Computed values

With GAM, we obtain for a neutral niobium vacancy defect (site 4 of 5) in Nb11W (Immm, No. 71) (36-atom supercell, Nb-rich conditions) (remark: doubtful: it includes the strain energy of another functional's geometry) a ΔEf of 4.28 eV. With r2SCAN+rVV10, we obtain for neutral oxygen in an interstitial position in Pb7SnS6Se2 (P-1, No. 2) (32-atom simulation cell, with respect to the elemental phases) a ΔEf of -0.32 eV. Calculations on a neutral Ge-on-Se antisite (3-fold site) in Pd4GeSe8 (I-4m2) (26-atom cell, from the pure elements) with r2SCAN-L (remark: doubtful: it includes the strain energy of another functional's geometry) yield a ΔEf of 0.08 eV. With r2SCAN+SOC, we obtain for a neutral molybdenum-on-niobium antisite (site 2 of 4) in Nb7Mo (P4/mmm, No. 123) (32-atom supercell, Nb-rich conditions) (remark: doubtful: it includes the strain energy of another functional's geometry) a ΔEf of 0.06 eV.